Simulation summary

Sr4SiGe3 (Pmm2), Zn substituting for Ge (site 3 of 3), 1 in 12 / HSE06 hybrid DFT / ΔE<sub>sub</sub> 0.69 eV
PbSnSSe (Cm), As substituting for Se (next to 2 Pb and 3 Sn), 1 in 6 / HSE06 hybrid DFT (remark: doubtful: it includes the strain energy of another functional's geometry) / ΔE<sub>sub</sub> 1.74 eV
Sr3InCrO6 (R-3c), Tl substituting for In, 1 in 4 / HSE06 hybrid DFT (remark: not the ground state; doubtful: it includes the strain energy of another functional's geometry) / ΔE<sub>sub</sub> 2.52 eV
MgCdIn<sub>4</sub>O<sub>8</sub> (C2/m), substitutional Ge on the In site (6-fold site), 1 out of 8 / r2SCAN meta-GGA / ΔE<sub>sub</sub> 0.92 eV
Hg<sub>2</sub>SeTe (P-4m2), substitutional Sb on the Se site, 1 out of 8 / r2SCAN meta-GGA / ΔE<sub>sub</sub> 1.11 eV
C11b Cr<sub>2</sub>Al, substitutional Ni on the Cr site, 1 out of 18 / HSE06 hybrid DFT / ΔE<sub>sub</sub> -1.30 eV
SrZn11 (I41/amd), Ga substituting for Zn (site 3 of 3), 1 in 22 / DFT-LDA (remark: doubtful: it includes the strain energy of another functional's geometry) / ΔE<sub>sub</sub> -0.21 eV
Hf<sub>3</sub>Zr<sub>2</sub>S<sub>8</sub>Te<sub>2</sub> (P-3m1), substitutional Cl on the S site (site 1 of 4), 1 out of 32 / DFT-LDA (remark: doubtful: it includes the strain energy of another functional's geometry) / ΔE<sub>sub</sub> -0.32 eV
Mg<sub>3</sub>Pd<sub>4</sub>Sb (R-3m), substitutional Bi on the Sb site, 1 out of 4 / HSE06 hybrid DFT / ΔE<sub>sub</sub> 0.71 eV
Sr<sub>3</sub>SiCl<sub>2</sub> (C2/m), substitutional Te on the Cl site, 1 out of 10 / SCAN+rVV10 (remark: doubtful: it includes the strain energy of another functional's geometry) / ΔE<sub>sub</sub> 0.97 eV
Ti<sub>6</sub>PtAu (Pm-3), substitutional Pd on the Au site, 1 out of 4 / optB88-vdW (remark: doubtful: it includes the strain energy of another functional's geometry) / ΔE<sub>sub</sub> -0.02 eV
Sr<sub>3</sub>Nb<sub>4</sub>O<sub>12</sub> (Im-3), substitutional W on the Nb site, 1 out of 8 / r²SCAN+SOC / ΔE<sub>sub</sub> 2.41 eV
Ba<sub>4</sub>As<sub>2</sub>ClI (P2/m), substitutional Se on the Cl site, 1 out of 4 / HSE06 hybrid DFT / ΔE<sub>sub</sub> 1.40 eV
InGa<sub>2</sub>AlP<sub>4</sub> (P-42m), substitutional Si on the Ga site, 1 out of 8 / PET-OMat-S (machine-learned potential) / ΔE<sub>sub</sub> 0.75 eV
SrCa<sub>3</sub>Zn<sub>2</sub> (P4mm), substitutional Al on the Zn site (next to 4 Ca and 4 Sr), 1 out of 8 / PET-OMat-S (machine-learned potential) / ΔE<sub>sub</sub> 0.12 eV
Ag<sub>2</sub>SnTe<sub>3</sub> (Fdd2), substitutional Cl on the Te site (site 1 of 3), 1 out of 12 / PET-OMat-S (machine-learned potential) / ΔE<sub>sub</sub> -0.71 eV
Ti<sub>2</sub>Al (I4/mmm), substitutional Zn on the Al site, 1 out of 9 / r2SCAN meta-GGA / ΔE<sub>sub</sub> 0.30 eV
Ti<sub>2</sub>TaNbC<sub>4</sub> (I4/mmm), substitutional P on the C site (next to 2 Nb, 2 Ta and 2 Ti), 1 out of 16 / DFT (PBEsol) / ΔE<sub>sub</sub> 1.74 eV
Y<sub>2</sub>Co<sub>12</sub>P<sub>7</sub> (P-6), substitutional Se on the P site (site 1 of 3), 1 out of 14 / r2SCAN meta-GGA / ΔE<sub>sub</sub> 1.71 eV
Co<sub>2</sub>Hf<sub>3</sub>Ge<sub>4</sub> (C2/m), substitutional Ga on the Ge site (3-fold site), 1 out of 16 / DFT (PBEsol) (remark: doubtful: the cells may be in different spin or electronic states, so their differences needn't come from the stated change) / ΔE<sub>sub</sub> 0.22 eV
β-PbO, substitutional Pd on the Pb site, 1 out of 16 / PET-OMat-S (machine-learned potential) (remark: doubtful: it includes the strain energy of another functional's geometry) / ΔE<sub>sub</sub> 2.19 eV
AgCdInSe<sub>3</sub> (Cm), substitutional Na on the Cd site, 1 out of 6 / PET-OMat-S+D3(BJ) (machine-learned potential) / ΔE<sub>sub</sub> -0.28 eV
Bi3InS6 (Cm), Sb substituting for Bi (site 3 of 3), 1 in 9 / PET-OMat-S (machine-learned potential) (remark: doubtful: it includes the strain energy of another functional's geometry) / ΔE<sub>sub</sub> 0.24 eV
monoclinic Al₃GaInN₅ (Cm), Si dopant on an Al site (SiAl) (site 2 of 3), on 1 of 9 sublattice sites / DFT (PBEsol) / ΔE<sub>sub</sub> 1.57 eV